Calculated properties

With DFT (r2SCAN), we obtain for a Ga atom (bonded to 5 O; 3.82 Å from the defect) at interstitial H (charge -1; as H on metal; nearest metals Zn at 1.6 Å, In at 1.8 Å, Zn at 3.0 Å, Ga at 3.2 Å and In at 3.3 Å) in a-InGaZnO4 model prepared by cooling at 270 K/ps (remark: such values missed their lab check; a learned potential made the glass; usually not the lowest form at this charge; includes a lasting rearrangement of the glass) a quadrupole coupling C_Q of ⁷¹Ga of -14.4 MHz and a field-gradient asymmetry η of 0.61.